Calculated properties

We ran BEEF-vdW on Fe1 O6 V3 [R3, rhombohedral] and found that its density of states within about 0.4 eV of the Fermi level is 0.886 states/eV per atom, its spin polarisation near the Fermi level is 32.55 %, its largest spin moment on one atom is 3.469 μB and its energy of mixing from Fe2O3 and V2O3 in the R-3c structure is -34.62 meV/atom.